crystal  space group  system  method  remark  result
α-GaN  -  $\mathrm{N_{Ga}}$ center, charge +2, atom: N with 3 N at 1.31 to 1.40 Å, part of the defect  DFT-r2SCAN  -  net Bader charge on N in the ground state 0.07 e
N/Mo(110) penetration TS  -  the most weakly bound atom of an adsorbed layer of 10.7 N atoms/nm² (6 per cell), with the others left on the surface, between its most stable site up to 2.15 Å deep and that 2.15 to 4.3 Å deep  rev-vdW-DF2  -  height h of N above the top atoms of the bare surface -2.62 Å; shortest N–Mo distance 1.95 Å; shortest distance from this nitrogen atom to another nitrogen atom of the layer 4.18 Å; Bader charge on N -1.34 e
lanthanum ruthenium aluminum boride (LaRu$_{2}$Al$_{2}$B)  P4/mmm  crystal structure from r2SCAN  DFT-HSE06  -  product of bulk resistivity and electron mean free path for current along a, with constant mean free path 27.0 ×10⁻¹⁶ Ω m²; ρ₀λ product along c (constant mean free path approximation) 17.1 ×10⁻¹⁶ Ω m²; ρλ product (constant mean free path, from the direction-averaged conductivity) 22.6 ×10⁻¹⁶ Ω m²
gaseous WCp(NO)  -  name: (cyclopentadienyl)(nitrosyl)tungsten  binary-encounter-Bethe (BEB) theory on Hartree-Fock orbitals with an ωB97M-V threshold  not checked against measurements; its ionization threshold is unsure; Hartree-Fock's electronic state may differ from DFT's; a ground state's spin is unsure; spin-contaminated  peak total electron-impact ionisation cross-section 18.2 Å²; peak position of the electron-impact ionization cross section 77 eV
monoclinic HfO$_{2}$  -  ($\mathrm{H_{i}}$–$\mathrm{Al_{Hf}}$) defect complex, charge 0, C1 symmetry, atom: the defect's Al, with 6 O and 1 H as neighbours  DFT-r2SCAN  -  on-site force constant along the stiffest axis (all other atoms fixed) 18.0 eV/Å²; intermediate principal value of the onsite force-constant tensor Φ$_{ii}$ (all other atoms clamped) 13.0 eV/Å²; smallest eigenvalue of the on-site force-constant matrix with all other atoms held fixed 12.0 eV/Å²
unsupported 12-cation-layer slab model of the (10$\bar{1}$0) surface of α-Al$_{2}$O$_{3}$ (corundum, R$\bar{3}$c)  -  indices for (a, b, c) = (4.8, 4.8, 13.0) Å, 3 HF(ads) per 62 Å² on each side  r2SCAN+rVV10  not checked against measurements  average bond distance in metal layer 1 counting inward from the surface (mean of top and bottom) 1.828 Å; average bond distance in metal layer 2 counting inward from the surface (mean of top and bottom) 1.883 Å; average bond distance in metal layer 3 counting inward from the surface (mean of top and bottom) 1.892 Å; average bond distance in metal layer 4 counting inward from the surface (mean of top and bottom) 1.900 Å; average bond distance in metal layer 5 counting inward from the surface (mean of top and bottom) 1.900 Å; average bond distance in metal layer 6 counting inward from the surface (mean of top and bottom) 1.899 Å
layered hexagonal ZnO alloyed with Mg (66.7% of the cation sublattice), flat layers imposed  -  0 GPa, Mg$_{32}$Zn$_{16}$O$_{48}$ quasirandom supercell, single configuration  r2SCAN+rVV10  not checked against measurements  a-axis lattice parameter 3.464 Å; lattice parameter c 4.241 Å
hexagonal La2O3  P-3m1  vacancy of La, net spin 1 μB at charge 0 and 0 μB at charge -1, in a metastable form at charge -1  DFT-HSE06  the same atoms are lower as another defect; from an extrapolated curve; such values missed their lab check  reorganization energy in charge state 0, from the optimized geometry of charge state -1 1.32 eV; Huang–Rhys factor in charge state 0, starting from the geometry of charge state -1 45
ZrO$_{2}$:Y (Pca2₁, 6.25% cation-site substitution, 1.56% of O sites vacant for charge balance)  -  cell and ions relaxed to zero stress, single Zr$_{30}$Y$_{2}$O$_{63}$ SQS cell, single-domain state, 1 along the long axis, 3 along P measured from the fluorite phase  DFT (LDA)  not checked against measurements  elastic constant C$_{44}$ 80 GPa; elastic constant C$_{55}$ 80 GPa; elastic constant C$_{66}$ 114 GPa
bare a-InGaZnO$_{4}$ surface  -  surface Ga atom (bonded to 4 O, and to N of the adsorbate; 2.0 Å below the adsorbate-free surface's top heavy atom) beside intact adsorbed Sn(NMe2)4, adsorption density 0.86 nm⁻²  r2SCAN+rVV10  one small patch, and a learned potential made the glass  smallest bonded Ga–O distance 1.84 Å; longest Ga–O bond length 2.02 Å; bond length between surface Ga and adsorbate N 2.05 Å
diamond cubic Si  Fd$\bar{3}$m  ($\mathrm{V_{Si}}$–$\mathrm{Al_{Si}}$) defect complex, charge 0, spin 1/2, about C2h symmetry, nucleus: Si with 4 Si at 2.36 to 2.39 Å, 4.0 Å from the atom with the most spin, mean of 2 alike  DFT-HSE06  sensitive to the k-mesh  site spin magnetisation (Voronoi-cell integration) 0.012 electrons; site-projected net spin of s character (PAW sphere) 0.001 electrons; PAW-sphere p spin population of the atom 0.005 electrons
single Pt atom on unsupported 1H-phase MoS$_{2}$ monolayer with a Mo vacancy and three of the S atoms bonded to it also missing, cut from the upper face  -  adsorption from the upper side, relaxed  r2SCAN+rVV10  -  Bader charge of Pt -0.15 e; Hirshfeld-partitioned spin magnetization on Pt 0.00 μ_B; net magnetic moment (spin) 0 μ_B; minimum Pt–S distance 2.26 Å; minimum Pt–Mo distance 2.70 Å
cleavage of one H atom from adsorbed CH$_{3}$CHNCH$_{3}$ to form CH$_{3}$CNCH$_{3}$* and H* on the Sc/Si termination of ScSi(010) (axes chosen so that c < a < b)  -  -  rev-vdW-DF2  this method missed its lab check; the program warned about an electronic state  forward barrier E$_{a}$,fwd, referenced to the adsorbed reactant 0.64 eV; E$_{a}$,app (from the gas-phase reactant) -0.92 eV
a vacancy of Mo beside an adatom of H in free-standing monolayer 2H-MoS2  -  -  DFT-HSE06  -  q at E$_{F}$ = E$_{VBM}$ + E$_{g}$/2 0.00 e; q$_{max}$ (stable charge states) 1 e; lowest stable charge state -1 e
free-standing Hf$_{0.5}$Zr$_{0.5}$O$_{2}$ slab (parent phase: monoclinic P21/c, orientation: ($\bar{1}$11), cation layers: 4)  -  plane-by-plane Hf/Zr ordering, uncovered surfaces  r2SCAN+rVV10  not checked against measurements; the k-mesh can miss a band edge  average ionization potential of the two surfaces 6.83 eV; electron affinity χ (two-surface average) 2.79 eV; computed band gap (counting any surface states) 4.0 eV
cubic CdS  F$\bar{4}$3m  $\mathrm{Sb_{S}}$ center  DD-RSH-CAM  this method missed its lab check  (3+/+) transition level above the valence band 0.82 eV; (3+/+) transition level below the conduction band 1.86 eV; (+/0) donor level above the valence band 1.20 eV; (+/0) donor level below the conduction band 1.48 eV; (0/-) acceptor level above the valence band 1.66 eV; (0/-) acceptor level below the conduction band 1.02 eV
clean NiSi(010) facet (space group No. 62 in the Pnma setting, shortest lattice vector b)  -  reaction BuSH → SBu* + H* (by S-H scission; BuSH = butanethiol), slab cell with a surface area of 1.13 nm²  RPBE//r2SCAN+rVV10  not checked against measurements; the slab has a lower form  energy change of reaction from isolated reactants to adsorbed products -1.09 eV
intermetallic Al$_{3}$Sc  Pm$\bar{3}$m  random distribution of Al on the Sc sublattice, defect-to-lattice-site ratio 12.0:100, corresponding to 48% of the scandium positions  LDA on PBEsol geometries  -  density of states at the Fermi level 0.42 states/(eV atom)
gaseous tert-butanol (tBuOH)  -  O atom (bonded to H and C), free molecule  RPBE ΔSCF on r2SCAN+rVV10 geometries  -  O 1s core-electron binding energy (CEBE) relative to vacuum after calibration to a single measured line 538.23 eV; ΔBE(O 1s) vs. gas-phase H$_{2}$O (reference O bonded to 2 H) -1.67 eV
Hf$_{0.5}$Zr$_{0.5}$O$_{2}$:Er (Pca2₁, 6.25% cation-site substitution, 1.56% of O sites vacant for charge balance)  -  (111) film, +2% biaxial strain, one Hf$_{15}$Zr$_{15}$Er$_{2}$O$_{63}$ SQS  DFT (LDA)  not checked against measurements; 4f levels left out  computed band gap (counting any defect levels) 3.4 eV
gas-phase reaction Ge(dmamp)2 + HF → GeF(dmamp) + Hdmamp  -  dmamp: 1-dimethylamino-2-methyl-2-propoxo  r2SCAN-D4//PBE0-D3(BJ)  not checked against measurements; the reactants first form a complex; the barrier from the reactants' complex may be much higher  apparent enthalpy barrier of the single step at 298 K, relative to infinitely separated reactants -10.7 kJ mol⁻¹
O vacancy with 2 added H atoms near the amorphous HfO$_{2}$/amorphous InGa$_{3}$Zn$_{2}$O$_{8}$ interface  -  6.3 Å deep in a-InGa$_{3}$Zn$_{2}$O$_{8}$, measured from interface 1  DFT-HSE06  one site in one model; the passivant doesn't stay bonded at the defect; the defect moves or rebonds away from this site  net spin moment of the cell at charge +4 0.00 μ_B
rock-salt YSb  Fm$\bar{3}$m  crystal structure from r2SCAN  DFT-HSE06  without dispersion, so weakly bound layers or chains may lie too far apart  v$_{F}$ (Fermi-surface average) 7.44 ×10⁵ m/s
amorphous In-Zn oxide (In:Zn = 1:1)  -  O atom (bonded to 3 In and 1 Zn at 1.98 to 2.38 Å), defect-free, quenched sample 2  LAK on r2SCAN geometries  such values missed their lab check; a learned potential made the glass  C_Q (e²qQ/h) of ¹⁷O 2.74 MHz